Computed values

RS-DDH run on KInS₂ [Pccn], cell parameters taken from AgInS₂ (remark: doubtful: a control may not isolate what it is meant to, or may not be quite as described) finished: calculated bandgap = 2.87 eV
TM run on Ti₃MoRu₃Co [P4mm] finished: calculated bandgap = 0.00 eV
PBEsol+DMFT run on AlNiO₃ [R3c] finished: calculated bandgap = 0.00 eV
DFT-PBEsol run on Ni₄Pd₃In₃ [P2/m] finished: calculated bandgap = 0.00 eV
DFT-r2SCAN run on ZnCd₃Te₄ [Pm3̄m] finished: calculated bandgap = 0.00 eV
DFT-PBEsol run on GeSe₂ [Fdd2], -1.2% (100) biaxial strain finished: calculated bandgap = 1.36 eV; vs experimental value: unstrained GeSe2 (amorphous): optical gap 2.2 eV (optical absorption)
DFT-HSE06 run on LaAlSe₂ [Cm], at p = 1.5 GPa (remark: doubtful) finished: calculated bandgap = 0.81 eV
MS2 run on K₂PbCd₂Te₄ [C2/m], +2% strain applied along the [100] axis finished: calculated bandgap = 1.21 eV
r2SCAN+D3(BJ) run on C₁₂H₁₂N₂Te₂ [P1̄] (remark: doubtful: the cell may not be fully relaxed) finished: calculated bandgap = 1.55 eV
DFT-HSE06 run on MgCdHg₂Se₄ [P3m1], -3% (0001) biaxial strain finished: calculated bandgap = 0.50 eV
DFT-HSE06 run on Zr3TiO8 [P-43m] finished: calculated bandgap = 5.21 eV
PBEsol+SOC run on Mo₃Pt₁₂Al [P4/mmm] finished: calculated bandgap = 0.00 eV
r2SCAN-L run on Sn3HgS4 [P-43m] finished: calculated bandgap = 0.00 eV
rVV10 run on 2H-TaSe₂, uniaxial strain ∥ [11̄00]: +2.4%, transverse dimensions constant finished: calculated bandgap = 0.00 eV; vs experimental value: unstrained TaSe2 (2H, P63/mmc): band gap 0 eV (a metal, no gap)
DFT-HSE06 run on MgCd₂ZnTe₄ [R3m], R3m chemical order, 10% hetero-pairs finished: calculated bandgap = 1.80 eV
r2SCANh run on In₄AlP₃As₂ [I4̄m2] finished: calculated bandgap = 1.54 eV
DFT-PBEsol run on Ba₂ScSnO₆ [P4/mmm], P4/mmm chemical order, 33% hetero-pairs finished: calculated bandgap = 0.00 eV
DFT-HSE06 run on MnFePtCo [Imm2], uniaxial strain ∥ [100]: -3.6%, transverse dimensions constant (remark: doubtful: it relaxed to a cell whose proportions differ from the given one's by over 8%) finished: calculated bandgap = 0.00 eV
DFT-HSE06 run on CdZn₄Se₃Te₂ [Cm], +0.8% (001) biaxial strain finished: calculated bandgap = 1.65 eV
PBE0 run on Ba₂TiSnO₆ [P4/mmm], cell parameters taken from Ba₂ZrSnO₆ finished: calculated bandgap = 3.54 eV
DFT-PBEsol run on Pb₃Sn₂HgS₆ [C2/m] (remark: doubtful: the gap is so narrow that the bands may be crossed or inverted) finished: calculated bandgap = 0.04 eV
DFT-r2SCAN run on Zr4TiN5 [R-3m] finished: calculated bandgap = 0.00 eV
DFT-PBEsol run on Ta2B [I4/mcm], +3% uniaxial strain along [100], other dimensions held finished: calculated bandgap = 0.00 eV; vs experimental value: unstrained Ta2B (C16 (Al2Cu type), I4/mcm): band gap 0 eV (a metal, no gap)
DFT-HSE06 run on Mn₂FeGa [F4̄3m] (remark: doubtful) finished: calculated bandgap = 0.00 eV